Q: What does r²SCAN molecular dynamics give for one impact of a neutral 50 eV Ne atom on fluorinated (-111)-oriented surface of monoclinic-phase HfO<sub>2</sub> with fluorine at 18.3 atoms per square nanometre (0° off-normal, 0 K slab, initial line of flight 1.14 Å from F (1.0 Å above z = 0) and 1.30 Å from Hf (0.5 Å below), depth z positive into the slab from the outermost host atom) (remark: one trajectory, not a mean)?
A: The instantaneous slab kinetic energy (t = 435 fs) is 12.78 eV.

Q: What does r²SCAN molecular dynamics give for one impact of a neutral 25 eV Ar atom on β-Si<sub>3</sub>N<sub>4</sub>(0001) with 6.0 NH<sub>2</sub> and 6.0 NH per nm² after 4.0 NH<sub>2</sub> per nm² were exchanged for Cl (normally incident, aim offset 0.1 Å from the highest Si atom, line passing H (0.8 Å above the top) at 0.53 Å and N (at the top) at 0.93 Å, slab 0 K, depth origin at the host's highest atom, increasing downward, negative above) (remark: the total energy wasn't well conserved; one trajectory, not a mean)?
A: The instantaneous slab kinetic energy (t = 35 fs) is 8.86 eV, the instantaneous slab kinetic energy (t = 46.2 fs) is 6.58 eV, the instantaneous slab kinetic energy (t = 92.8 fs) is 8.79 eV, the instantaneous slab kinetic energy (t = 107.6 fs) is 8.91 eV, the instantaneous slab kinetic energy (t = 120.8 fs) is 9.36 eV and the instantaneous slab kinetic energy (t = 146.6 fs) is 8.01 eV.

Q: What does r²SCAN molecular dynamics give for one impact of a neutral 50 eV Ar atom on bare silicon (100) with p(2×2) dimer buckling (normal incidence, impact parameter 1.31 Å to Si (0.7 Å below the top) and 0.90 Å to another Si (1.4 Å below the top), slab at 0 K, depths below the host's highest atom, negative above it) (remark: one trajectory, not a mean)?
A: The instantaneous slab kinetic energy (t = 349.7 fs) is 9.61 eV.

Q: What does r²SCAN molecular dynamics give for one impact of a neutral 25 eV Ar atom on α-cristobalite SiO<sub>2</sub>(101), 4.9 ≡Si–OH per nm² (incident along the normal, aimed at a point 0.1 Å from the highest Si atom, on a line that passes 0.87 Å from O at the top and 1.68 Å from H 0.1 Å above the top, slab at 0 K, depths below the host's highest atom, negative above it) (remark: the total energy wasn't well conserved; one trajectory, not a mean)?
A: The instantaneous slab kinetic energy (t = 60.8 fs) is 8.77 eV, the instantaneous slab kinetic energy (t = 100.4 fs) is 8.20 eV, the instantaneous slab kinetic energy (t = 139.4 fs) is 9.83 eV, the instantaneous slab kinetic energy (t = 178.4 fs) is 7.79 eV, the instantaneous slab kinetic energy (t = 217 fs) is 7.64 eV and the instantaneous slab kinetic energy (t = 257.1 fs) is 6.99 eV.

Task: estimate the r²SCAN molecular dynamics result for one impact of a neutral 25 eV Ar atom on O-dosed clean W(110), 14.2 O atoms/nm² (perpendicular incidence, aimed 0.1 Å off the highest W atom, path 1.59 Å from O (1.2 Å above the top) and 1.61 Å from O (1.2 Å above the top), substrate at 0 K, depths from the host's highest atom, positive downward, negative above) (remark: one trajectory, not a mean).
Answer: instantaneous slab kinetic energy (t = 44.3 fs) 10.09 eV, instantaneous slab kinetic energy (t = 54.9 fs) 6.88 eV, instantaneous slab kinetic energy (t = 65.2 fs) 4.29 eV, instantaneous slab kinetic energy (t = 75.4 fs) 6.49 eV, instantaneous slab kinetic energy (t = 116.7 fs) 5.72 eV and instantaneous slab kinetic energy (t = 323.9 fs) 6.54 eV